Computed values

compound; symmetry; case; functional; remark; surface formation energy [J/m^2]
L12 Pt3In; -; (1 1 1)-oriented surface, thickness t = 4.6 Å; r2SCAN meta-GGA; -; 1.5
Cu8Sb; I4/mmm; (1 1 0)-oriented surface, thickness t = 11.0 Å; WC; doubtful: it includes the strain energy of another functional's geometry; 1.8